Calculated properties

Calculations on orthorhombic SrZnO2(010) [Pnma, #62] (6.6 Å film) with GGA-PBEsol yield a CBM depth below vacuum of 3.2 eV. With DFT-LDA, we obtain for tetragonal PtPd2Al [I4/mcm, #140] a N(E) within ~0.2 eV of EF of 0.567 states/eV per atom.